Simulation summary

transition-state theory with Eckart tunneling on ωB97M-V//ωB97X-D3(BJ) predicts that the gas-phase formation of ZrHCl3 and GeH3Cl from ZrCl4 and GeH4 via ligand exchange (remark: not checked against measurements) has a log10 of the high-pressure-limit rate constant (cm³ molecule⁻¹ s⁻¹) at 100 °C of -33.1, a log10 of the high-pressure-limit rate constant (cm³ molecule⁻¹ s⁻¹) at 200 °C of -28.9, a log10 of the high-pressure-limit rate constant (cm³ molecule⁻¹ s⁻¹) at 300 °C of -26.1 and a log10 of the high-pressure-limit rate constant (cm³ molecule⁻¹ s⁻¹) at 400 °C of -24.1.
LAK on r2SCAN geometries predicts that an In atom (bonded to 6 O; to 5 O without the defect; 2.20 Å from the defect) at an O vacancy (charge +2; the missing O was bonded to 4 In; nearest metals In at 2.1 Å, In at 2.2 Å, In at 2.5 Å, In at 2.7 Å and In at 3.0 Å) in amorphous In-Ga-Zn oxide (In:Ga:Zn = 10:1:1) (remark: such values missed their lab check, which had only other elements; a learned potential made the glass; includes a lasting rearrangement of the glass) has a ¹¹⁵In nuclear quadrupole coupling constant (C_Q) of -157 MHz.
r2SCAN+rVV10//rev-vdW-DF2 predicts that CHCCHCCO(ads) → CHCCHC(ads) + CO(ads) on Rh(100) (remark: the same calculation in rev-vdW-DF2 missed its lab check) has a transition-state energy relative to the adsorbed reactant of 0.53 eV and an apparent activation energy relative to the gas-phase reactant of -5.98 eV.
HISS gives a Sn_Ga-H_i pair in GaN (overall spin moment 1 μB when the defect charge is +1, 0 μB when it is 0, metastable arrangement when it is +1) (remark: one charge is never the lowest (negative U); this method missed its lab check) a trap level Et − Ev (+/0) of 1.47 eV and a trap depth Ec − Et (+/0) of 2.58 eV.
hybrid DFT (HSE06) gives Be_Hf in monoclinic HfO2 (charge -1, spin 1/2, about C1 symmetry, nucleus: Hf with 7 O at 2.03 to 2.24 Å, 2.24 Å from the atom with the most spin) (remark: this charge is never the stable one; the isotropic part lacks core polarization) an isotropic component of the ¹⁷⁷Hf hyperfine tensor of -10.6 MHz and an axial part (A∥ − A_iso)/2 of the ¹⁷⁷Hf hyperfine tensor of -0.70 MHz.
hybrid DFT (HSE06) gives a Sn_Si-Cu_i pair in alpha-quartz SiO2 (space group P3221) (lowest-energy configuration for each charge state) (remark: the supercell may bias an open shell's anisotropy; not checked against measurements) an algebraically smallest eigenvalue of Pij, the elastic dipole tensor, in the +2 charge state with EF at the valence-band edge (positive if the crystal expands) of -3.1 eV, a middle principal elastic dipole moment at charge +2, Fermi level at VBM (sign convention: positive expands the crystal) of -0.3 eV and a maximum eigenvalue of the elastic dipole tensor Pij for q = +2 and EF = E_VBM (positive = expansive) of 8.7 eV.
LAK on r2SCAN geometries predicts that an In atom (bonded to 6 O; to 5 O without the defect; 2.90 Å from the defect) at an O vacancy (charge +2; the missing O was bonded to 4 In; nearest metals In at 1.8 Å, In at 2.4 Å, In at 2.9 Å, In at 3.0 Å and Zn at 3.2 Å) in amorphous oxide of In and Zn in the atomic ratio 5:1 (remark: such values missed their lab check, which had only other elements; a learned potential made the glass) has a ¹¹⁵In nuclear quadrupole coupling constant (C_Q) of -234 MHz.
r2SCAN+rVV10 gives perovskite (BaTiO3)_8 containing 2 Ba-site Na and 2 Ti-site Ta (Cm (No. 8), one SQS, σij = 0) (remark: not checked against measurements) an effective co-ordination number of barium of 11.8, a greatest distance of any Ba atom from its ideal site of 0.13 angstrom, a mean titanium–ligand distance of 1.941 angstrom, a smallest nearest-neighbor distance around Ti of 1.817 angstrom, an effective co-ordination number of titanium of 5 and a greatest distance of any Ti atom from its ideal site of 0.25 angstrom.
r2SCAN+rVV10 on rescaled r2SCAN geometries predicts that P bound to the Mo vacancy in Mo3Al (space group Pm-3n) (P coordination: 11 Mo + 1 Al, one Al atom shifted from Al site to Mo site) (remark: not checked against measurements) has a binding energy of interstitial phosphorus to the vacancy excluding ZPE (positive for attraction) of 7.03 eV and a zero-point-corrected vacancy binding energy E_bind of interstitial P (ZPE from r2SCAN, positive when binding is favorable) of 7.06 eV.
r2SCAN on PBEsol geometries predicts that randomly distributed substitutional Re on Al sites in Al (space group Fm-3m) (defect-to-lattice-site ratio 12.0:100) has a N(EF) of 0.38 states/(eV atom).
harmonic transition-state theory on r2SCAN+rVV10//rev-vdW-DF2 predicts that AlClI2* → AlI2* + Cl* on η2-CuAl(001) (Al/Cu-terminated, axis convention b < c < a) (remark: the same calculation in rev-vdW-DF2 missed its lab check on barriers) has a log10 of the rate constant of the forward reaction in s⁻¹ at 200 °C of 7.8, a log10 of the rate constant of the forward reaction in s⁻¹ at 300 °C of 8.7, a log10 of the rate constant of the forward reaction in s⁻¹ at 400 °C of 9.3, a base-10 logarithm of the per-site reverse rate constant in s⁻¹ at 300 °C and unit coverages of 9.3 and a base-10 logarithm of the reactive sticking coefficient at 300 °C of 0.0.
r2SCAN on HSE06 geometries predicts that Cr_B in cubic BN (charge 0, spin 3/2, about C2v symmetry, nucleus: N with 3 B at 1.53 Å and 1 Cr at 1.82 Å, 1.82 Å from the atom with the most spin, mean of 2 alike) has an e²Qq/h (¹⁴N) of -1.04 MHz and a N↑ − N↓ in the atom's Voronoi cell of 0.014 electrons.
rev-vdW-DF2//r2SCAN+rVV10 gives the reaction O-InMe2* + OH → O-InMe(OH)* + Me (ligand's substitution by a radical; following O-H* + InMe3 → O-InMe2* + CH4; the grafted In is bonded to one O and one OH of the surface) on hydroxylated bixbyite In2O3(111), with 3.4 bridging OH per nm² (1.78 nm² cell) (remark: not checked against measurements; a barrierless path may exist; a lower path may exist; other bonds change too) an energetic span δE, max(Ej − Ei) with state j after state i, desorption included of 0.19 eV.
RPBE//r2SCAN+rVV10 predicts that the etch step Cl(g) → Cl (on the site's own Ge), with none of the surface's bonds parted, though Ge-Ge is stretched to 3.0 Å (the first reaction of Cl• near the Ge-Si dimer bond of (*Ge)2(*SiCl)GeCl) on Si0.5Ge0.5(100) 2×1 with a single Cl bonded to each dimer atom (Ge site with starting neighbours Cl 2.16 Å, Ge 2.44 Å, Ge 2.45 Å, Si 2.47 Å, cell area 1.22 nm²) (remark: r2SCAN+rVV10 missed its lab check on barriers; another bond may react more easily; its electronic state is in doubt; one random arrangement of the alloy; semilocal DFT tends to lower or remove radicals' barriers; the etchant has already bound at the start; the saddle may be that of another motion; without the halogen atom's spin-orbit coupling) has an ETS relative to the separated reactants of -0.78 eV.
HSE06 on r2SCAN geometries predicts that an O atom (bonded to 3 Ga; 2.46 Å from the defect) at an O vacancy holding two H (charge 0; as two H on metals; the missing O was bonded to 3 Ga; nearest metals Ga at 1.7 Å, Ga at 1.9 Å, Ga at 2.3 Å, Ga at 3.3 Å and Ga at 3.4 Å) in amorphous oxide of Ga and Zn in the atomic ratio 5:1 (remark: such values missed their lab check; a learned potential made the glass) has a ¹⁷O quadrupole coupling constant (C_Q) of 3.67 MHz.
r2SCAN on HSE06 geometries predicts that Os_Al in AlN (charge 0, spin 1/2, about Cs symmetry, nucleus: N with 3 Al at 1.85 to 1.88 Å and 1 Os at 2.04 Å, 2.04 Å from the atom with the most spin, mean of 2 alike) (remark: in a test radical the isotropic part was over 25% off the all-electron value) has a ¹⁴N isotropic hyperfine coupling constant of 7.95 MHz and a ¹⁴N anisotropic hyperfine constant b (A∥ = a + 2b) of 4.41 MHz.
DFT (r2SCAN) gives an H atom (of a hydroxyl; nearest O at 0.984 and 1.89 Å; its O has Ga at 1.91 Å (which has 4 O), Zn at 2.02 Å (4 O)) at interstitial H (charge +1; as a hydroxyl; nearest metals Ga at 2.5 Å, Zn at 2.5 Å, Zn at 2.8 Å, Ga at 3.0 Å and Zn at 3.3 Å) in amorphous oxide of Ga and Zn in the atomic ratio 1:2 (remark: such values missed their lab check, which had only other elements; a learned potential made the glass; includes a lasting rearrangement of the glass) a ²H C_Q of 0.236 MHz and an asymmetry parameter η of the electric field gradient tensor of 0.11.
LAK ΔSCF on r2SCAN geometries predicts that an O atom (neighbours Ga at 1.86 Å (which has 5 O), Zn at 2.05 Å (4 O), In at 2.14 Å (5 O), In at 2.30 Å (6 O); 2.92 Å from the defect) at an O vacancy holding two H (charge 0; as two H on metals; the missing O was bonded to 2 In and 2 Ga; nearest metals Ga at 1.6 Å, Ga at 1.9 Å, In at 2.9 Å, In at 3.4 Å and In at 3.5 Å) in amorphous In-Ga-Zn oxide (In:Ga:Zn = 3:2:1) (remark: not checked against measurements; a learned potential made the glass; includes a lasting rearrangement of the glass) has an O 1s BE shift vs. mean O BE of the defect-free film of 1.03 eV.
DFT (r2SCAN) gives a freestanding (111) thin film (t = 0.65 nm) of HfN (space group Fm-3m) (5 atomic layers thick, Hf-terminated top and bottom, current in the [10-1] direction at 300 K, site-projected within atomic spheres) (remark: magnetic here, unlike the bulk, perhaps spuriously) a fraction of the ballistic conductance carried by layer 1 from the top (Hf) of 39.0 %, a fraction of the ballistic conductance carried by layer 2 from the top (N) of 4.1 % and a fraction of the ballistic conductance carried by layer 3 from the top (Hf) of 13.9 %.
r2SCAN with HSE06 band edges predicts that Ti_i in MgZn3Se4 (space group P-43m) (atomically ordered alloy) (remark: a lower state may be missing) has a ZPL energy for hole capture by the +1 charge state of 1.58 eV, a Franck-Condon shift dFC for capture of a hole by a center of charge +1 of 0.30 eV, a mean phonon energy ħω for hole capture at q = +1 of 25 meV, a HR factor S, lower limit (h⁺ capture, charge state +1) of 11.9, a classical activation energy for non-radiative capture of a hole by the defect with charge +1 of 1.36 eV and a PL band width W(300 K) for hole capture by the +1 state of 0.30 eV.
DFT (r2SCAN) predicts that an extra Ir atom in amorphous In2O3 (charge -1, Fermi level at mid-gap, mean over cells' lowest sites) (remark: not checked against measurements; a learned potential made the glass) has a solution energy relative to bulk Ir of 2.44 eV and a solution energy relative to an isolated Ir atom of -4.66 eV.
r2SCAN with HSE06 band edges predicts that K_Nb in trigonal LiNbO3 (under the most favourable growth conditions for the dopant, Δμ_K = -2.87 eV and Δμ_Nb = -7.72 eV relative to the elemental phases) (remark: not converged with the cell's size; not checked against measurements) has a defect formation energy at the valence band maximum (q = -2) of 10.99 eV, a defect formation energy at the valence band maximum (q = -3) of 13.43 eV, a defect formation energy at the valence band maximum (q = -4) of 15.37 eV and a midgap formation energy of 5.31 eV.
CCSD(T)//ωB97X-D3(BJ) predicts that the gas-phase dissociative ionization e⁻ + AsMe2(OtBu) → AsMe2⁺ + OtBu + 2 e⁻ (remark: not checked against measurements) has an Eth (thermochemical, 0 K) of 11.10 eV.
RPBE on r2SCAN geometries predicts that Mo on V's site in V2N (space group P-31m) (remark: not checked against measurements) has a heat of solution of molybdenum (references: bulk Mo and bulk V) of 1.06 eV.
DFT (r2SCAN) predicts that a S substitutional on C next to a vanadium substitutional on Si in 4H-SiC (lowest-energy configuration for each charge state) (remark: not checked against measurements) has an algebraically smallest eigenvalue of Pij, the elastic dipole tensor, in the +1 charge state with EF at the valence-band edge (positive if the crystal expands) of 7.3 eV, a middle principal elastic dipole moment at charge +1, Fermi level at VBM (sign convention: positive expands the crystal) of 24.2 eV and a maximum eigenvalue of the elastic dipole tensor Pij for q = +1 and EF = E_VBM (positive = expansive) of 24.2 eV.
ωB97M-V/SMD//B3LYP-D4 predicts that the Si-Si bond rupture of Si(OH)2-Si under attack by water (with help from NH3) in aqueous solution, on an edge of a ten-atom cage of silicon with H caps, as on a (100) face (cluster model) (microsolvated by 3 extra waters, 1 mol/L etchant, associative route) (remark: this method missed its lab check) has an electronic energy of the post-reactive complex measured from the reactants at infinite separation of -133.2 kJ/mol.
transition-state theory on r2SCAN+rVV10 predicts that a single Fe adatom on Ag(100) (remark: this method missed its lab check on barriers) has a Γ_hop per path in the easiest direction at 25 °C of 220 s⁻¹, a Γ_hop per path in the easiest direction at 100 °C of 25000 s⁻¹, a Γ_hop per path in the easiest direction at 250 °C of 5.7e+06 s⁻¹ and a Γ_hop per path in the easiest direction at 400 °C of 1.2e+08 s⁻¹.
PBEsol on rescaled r2SCAN geometries gives B migration by the interstitial mechanism in CoSi (space group P213) (remark: not checked against measurements) a migration barrier for 3D diffusion without ZPE correction of 1.59 eV and a migration energy Em for three-dimensional diffusion including r2SCAN ZPE of 1.55 eV.
RPBE predicts that a single Y adatom on Co(0001) has a minimum adatom–Co distance at the TS of the lowest-barrier hop of 2.51 angstrom, an adatom height at the transition state of the easiest hop, relative to the clean surface's outermost atom of 2.09 angstrom, a Bader charge at the saddle point for the most favorable hop of 1.26 e and a size of the adatom's Hirshfeld spin moment at the activated state of the easiest hop of 0.40 μB.
DFT (r2SCAN) gives an In atom (bonded to 5 O; 3.91 Å from the defect) at interstitial H (charge +1; as a hydroxyl; nearest metals Ga at 2.7 Å, In at 2.7 Å, In at 2.8 Å, In at 2.9 Å and In at 3.0 Å) in In-Ga-Zn oxide (amorphous, 4:1:1 metal atomic ratio) (remark: such values missed their lab check, which had only other elements; a learned potential made the glass; includes a lasting rearrangement of the glass) a ¹¹⁵In nuclear quadrupole coupling constant (C_Q) of -360 MHz and an asymmetry parameter η of the electric field gradient tensor of 0.54.
spin-polarized r2SCAN+rVV10 on geometries relaxed without spin gives (001)-oriented polar orthorhombic Hf0.5Zr0.5O2 (space group Pca2_1) between short-circuited oxygen-terminated RuO2(100) electrodes (8 cation planes thick, ordered alloy, rutile RuO2 strained to fit the film, abrupt single-domain model, polarization counted from cubic fluorite, with 1/2 O added for each outermost cation at its top interface, polarized toward the top interface) (remark: not checked against measurements; the reference film became distorted at an interface; includes any change in the interface's reconstruction) an energy relative to the stoichiometric interface (O2 reference at 0 K, uncorrected) of -0.53 eV per O added.
DD-r2SCAN gives Tc on Si's site in beta-Si3N4 (space group P63/m) (net spin 1 μB at charge -2 and 0 μB at charge -3, in a metastable form at charge -2) (remark: one charge is never the lowest (negative U)) a trap level Et − Ev (2-/3-) of 4.01 eV and a trap depth Ec − Et (2-/3-) of 2.94 eV.